Q: What does r²SCAN give for MgIr3Ge2(101) surface (space group #62)?
A: The WF is 4.53 eV.

Task: estimate the r²SCAN result for Ti2CuAuSi2(010) surface (space group #26).
Answer: WF 4.30 eV